Simulation summary

At the DFT (PBEsol) level, Ca3 Ge4 Re4 (I-43m, #217) shows a V/N of 20.7 Å3/atom.

According to DD-r²SCANH with spin-orbit coupling, CsGa3(SeO3)2F6 (P63mc) has an offset of the lowest direct gap above the band gap computed with DD-r²SCANH of 0.05 eV.

At the r²SCAN+rVV10 level, Cs2 O12 W3 Zr1 (C2, #5) shows a largest longitudinal-mode acousto-optic figure of merit of 23.48 10⁻¹⁵ s³/kg, a Brillouin figure (n⁷p²/ρv)_max of 312 10⁻⁹ m² s/kg, a pressure derivative of the average refractive index (dn/dP) of 9.03 10⁻³ per GPa and a largest stress-optical coefficient of 14.89 per TPa.

At the r2SCAN meta-GGA level, Au7 Rb3 (Cmmm, #65) shows a density ρ of 9.86 g/cc, a decomposition energy ΔEd (compound minus competing phases) of -24 meV per atom, a cohesive energy Ec of 2.93 eV per atom and a D(EF) of 0.21 per eV per atom.

According to r2SCAN meta-GGA, BaAgSeF (P4/nmm) has a shear modulus of 24 GPa and an elastic modulus (E) of 63 GPa.

According to HSE06 with spin-orbit coupling, Ge1 O6 Te2 (P2₁/c, #14) has a HSE06 direct–fundamental gap difference including SOC of 0.08 eV and a HSE06 band gap reduction due to spin-orbit coupling of 0.08 eV.

According to r2SCAN meta-GGA, Al2 Ti3 (I4/mmm, #139) has a largest local moment of 0.69 μ_B, a magnetic polarization J of 0.00 T, a magnitude of the spin polarisation of the Fermi-level density of states of 0.00 % and an energy of the lowest non-ferromagnetic order relative to the ferromagnetic state of -32 meV per magnetic atom.

According to r2SCAN meta-GGA, TaNiPt2 (Pmmn) has an rms group velocity of electrons at the Fermi energy of 4.19 10⁵ m/s, a ħω_p,a of 4.67 eV, a plasma frequency along the b axis of 4.12 eV and a Drude plasma frequency for E ∥ c of 2.64 eV.

According to Boltzmann equation in the hybrid HSE06, Be1 O4 Y2 (Pnma, #62) has a relative coherence contribution to the lattice thermal conductivity at 300 K (BTE, HSE06) of 13.00 %, a lattice thermal conductivity anisotropy κ_max/κ_min at 300 K (HSE06) of 1.46, a lowest principal lattice thermal conductivity κ_lat at T = 300 K with the HSE06 hybrid functional of 3.58 W/(m·K), a mean phonon Γ/ω (HSE06, 300 K) of 4.2 % and a HSE06-BTE ⟨κl⟩ at 300 K of 4.15 W/(m·K).

According to DFT (PBEsol), rock salt titanium(III) nitride has an e-ph-limited resistivity at 300 K, minimised over current direction of 13.69 μΩ cm, a ratio of the resistivity along the least conductive direction to that along the most conductive of 1.00, a phonon contribution to the electrical resistivity at 77 K (Ziman formula) of 0.84 μΩ cm, a temperature coefficient of the phonon-limited resistivity at 300 K of 0.447 % per K, an electron momentum relaxation time at 300 K (Drude model) of 5.7 fs and a plasma frequency (PBEsol) of 7.92 eV. In the lab, it shows a plasma energy of 7 eV.

At the r2SCAN meta-GGA level, CsCl-type MgRh (Pm-3m, #221) shows a formation enthalpy of -0.48 eV per atom.

At the r2SCAN meta-GGA level, Al1 Gd3 S7 Zn1 (P6₃, #173) shows a Λ50 at 300 K (phonon BTE, r2SCAN) of 26.8 nm and a four-phonon scattering fraction for heat-carrying modes at 300 K from the Boltzmann transport equation with r2SCAN of 8.3 %.